Simulation summary

Q: What does rev-vdW-DF2 give for adsorbed MoO2Br2 on Mo(321) with preadsorbed Si at 5.4 atoms/nm² (simulation cell of 1.11 nm² in the surface plane) (remark: this method missed its lab check on clean surfaces; it may split as it lands; an adsorbed state may be short-lived)?
A: The change in E_ads with respect to the pristine surface (positive = less strongly bound) is 2.41 eV.

Task: estimate the optB88-vdW//rev-vdW-DF2 result for OOH on the (0001) surface of ruthenium precovered with 5.9 CH3 species per nm² (simulation cell of 1.02 nm² in the surface plane) (remark: the same calculation in rev-vdW-DF2 missed its lab check on clean surfaces; an adsorbed state may be short-lived; a bond is so stretched that an adsorbate may be little more than its pieces; includes a transfer of charge that depends on the cell, and is probably overstated).
Answer: change in E_ads with respect to the pristine surface (positive = less strongly bound) 0.35 eV